DFT results

LC-ωPBE-D3(BJ)/SMD//B3LYP-D4 gives the aqueous cleavage of the Si-O bond of Si(OSiH3)3-OSiH3 (a cluster model of SiO2) by HF (3 further explicit waters, etchant at 1 mol/L, associative path) (remark: this method missed its lab check) a Gibbs energy of the reactant complex relative to the separated reactants (25 °C) of 35.8 kJ/mol, a Gibbs energy of the first transition state relative to the separated reactants (Si-F forms and H transfer, 25 °C) of 68.8 kJ/mol, a Gibbs energy of the first intermediate relative to the separated reactants (adduct, 25 °C) of 66.8 kJ/mol, a Gibbs energy of the second intermediate relative to the separated reactants (adduct, 25 °C) of 53.4 kJ/mol and a Gibbs energy of the product complex relative to the separated reactants (25 °C) of 33.4 kJ/mol.

r²SCAN-D4/SMD//B3LYP-D4 predicts that the wet chemical oxidation of the Si-Ge bond in SiGe (cluster model SiH2(GeH3)-GeH3) by HO2⁻ in water (stepwise oxidation mechanism, 3 additional explicit waters, etchant concentration 1 mol/L) (remark: this method missed its lab check) has a Gibbs energy of the reactant complex relative to the separated reactants (25 °C) of 21.5 kJ/mol, a Gibbs energy of the first transition state relative to the separated reactants (Si-O forms, 25 °C) of 29.0 kJ/mol, a Gibbs energy of the intermediate relative to the separated reactants (adduct, 25 °C) of 13.0 kJ/mol, a Gibbs energy of the second transition state relative to the separated reactants (Ge-O forms, Si-Ge breaks and O-O breaks, 25 °C) of 18.7 kJ/mol and a Gibbs energy of the product complex relative to the separated reactants (25 °C) of -409.3 kJ/mol.